At the PBEsol+DMFT at 600 K, paramagnetic level, FeAlTiO5 in C2/m (double counting: following, bands: pbesol, kelvin: 600) shows a PM-phase electronic gap within DMFT of 1.4 eV, a max. long-lived local moment mz (DMFT, PM phase) of 4.68 Bohr magnetons and a largest equal-time local moment along one axis in DMFT of 4.71 Bohr magnetons.

At the r2SCAN level, Mn6Fe7 in R-3m shows a formation energy from the elements of 0.04 eV/atom.

According to HSE06, dolomite-type MgSnB2O6 has a theoretical band-gap energy of 5.84 eV.

According to AFQMC on the volume (with the RPA's size correction), CdNaRbO2 in No. 15 has a bulk modulus K calculated with AFQMC of 49.6 GPa, an AFQMC equilibrium volume of 17.89 Å^3/atom and an auxiliary-field quantum Monte Carlo correction to the volume of -0.4 %.